Calculated properties

hydroxylated m-HfO2(-111) with terminal and bridging OH coverages of 2.3 and 2.3 nm⁻², surface Hf atom (bonded to 6 O and H, and to C of the adsorbate; 1.8 Å below the adsorbate-free surface's top heavy atom) beside intact adsorbed AlHMe2, adsorbate coverage of 0.76 per nm² by r2SCAN ΔSCF on r2SCAN+rVV10 geometries (remark: its lab check passed, but had no case like this; a bond of the surface opens; less sure for a transition metal in a compound) => Hf 4f7/2 CLS relative to the substrate component 0.10 eV, initial-state contribution to the Hf 4f7/2 core-level shift relative to the substrate peak 0.06 eV, final-state component of the Hf 4f7/2 CLS (referenced to the substrate line) 0.04 eV